Computed values

regular Si atom (as a self-trapping site) near the interface of SiO2 on the polar faces of 4H-SiC, depth 1.4 Å in a-SiO2 from interface 1 with the Si face (0001) of 4H-SiC, site with 4 O neighbours by TASK (remark: one site in one model; shallow levels aren't counted) -> energetically favoured defect charge q throughout the energy gap of 4H-SiC 0.00 e